Simulation summary

At the r2SCAN+rVV10 level, monoclinic Sr₂SbO₂Te₂ (C2/m) shows an average volume per atom of 24.6 Å³ per atom.
According to r²SCAN, orthorhombic Y₃CoGe₂ (Pnma) has an average Bader volume of Y of 17.3 Å^3, an average Bader volume of Co of 19.4 Å^3 and an average Bader volume of Ge of 31.2 Å^3.
At the r2SCAN+U level, monoclinic MgCrP₂O₇ (C2) shows a formation energy per atom of -2.60 eV/atom.
According to r2SCAN shifted to the HSE06 gap, monoclinic K₃Sm₂ErO₆ (C2/m) has a refractive index along c* at a wavelength of 589 nm of 1.79, a RI at 589 nm (along a) of 1.88 and a refractive index along the b axis at 589 nm of 1.88.
According to r2SCAN+U, rhombohedral Mg₂CoF₆ (R3) has a ratio of bulk modulus to shear modulus of 1.87, a P-wave velocity VP of 5.79 km/s, a transverse acoustic velocity of 3.23 km/s, a Debye-averaged speed of sound of 3.60 km/s, a θD of 468 K and an amorphous limit of the lattice thermal conductivity of 1.3 W m-1 K-1.
At the r²SCAN level, orthorhombic La₃Pt₂Ag₂Ge₄ (Immm) shows a K0 of 97 GPa.
According to r2SCAN+rVV10, monoclinic Rb₂CeU₂Se₆ (C2/m) has a nearest-neighbour U–Se distance of 2.89 Å, a nearest-neighbour Ce–Se distance of 2.98 Å and a nearest-neighbour Rb–Se distance of 3.44 Å.
At the r²SCAN level, rhombohedral MgAuF₆ (R3̄) shows an energy above the hull (EAH) of 66 meV per atom, a cohesive energy of 3.36 eV/atom, a volumetric mass density of 5.48 g/cc and a formation energy with SOC of -2.080 eV/atom.